DFT results

| compound | functional | remark | bond dissociation energy (BDE) at 0 K [eV] |
|---|---|---|---|
| gas-phase dissociation MoMeCl → MoMe + Cl | PBE0-D3(BJ)//ωB97X-D3(BJ) | not checked against measurements | 4.00 |